orthorhombic BNbTa (Cmcm, orthorhombic), (1 1 1) slab by r2SCAN+rVV10 -> surface energy per unit area 3.30 J m-2
rhombohedral C2MoTi (R-3m, rhombohedral), (10-14) slab by r2SCAN -> surface energy per unit area 1.43 J m-2
monoclinic CuHf2Si2 (C2/m, monoclinic), (1 0 -1) slab by r2SCAN -> surface energy per unit area 2.09 J m-2
V4AlGeC2 (P-6m2), (10-10) surface by r2SCAN -> surface energy per unit area 2.07 J m-2